formula & space group & method & remark & formation enthalpy [eV/atom] \\
\hline
Na₂ScBiS₄ & P2/m & hybrid DFT (HSE06) & - & -1.36 \\
CdHg₂ZnTe₄ & P4̄m2 & hybrid DFT (HSE06) & - & -0.43 \\
NiCu2In & P4/mmm & DFT (PBEsol) & - & -0.03 \\
Sc₄RuCo & I422 & PET-OMat-S (machine-learned potential) & - & -0.34 \\
GaInSb₂Te₆ & Imm2 & SG4 & - & -0.10 \\
Au2CdGeTe4 & I-42m & optB88-vdW & doubtful: it includes the strain energy of another functional's geometry & -0.07 \\
Ga₂AlAsSb₂ & P3m1 & DFT (PBEsol) & - & -0.15 \\
RbBaCO₃F & P6̄m2 & DFT (LDA) & - & -2.63 \\
ScBa2TaO6 & Amm2 & MS1 & - & -3.28 \\
Ca₄Pt₂FeNiN₂ & I4/mmm & DFT (r2SCAN) & - & -0.78 \\
Ca2PbCl6 & C2/m & rVV10 & - & -2.20 \\
MoNbAl6 & Cmmm & DFT (r2SCAN) & - & -0.39 \\
zinc aluminum selenide & I4̄2m & DFT (PBEsol) & - & -0.79 \\
Cd₂ZnSeSTe & C2 & MACE-MPA-0 (machine-learned potential) & - & -0.59 \\
SrMgSi & Pnma & optPBE-vdW & - & -0.45 \\
SnSi6C & P3m1 & mBEEF & - & 0.44 \\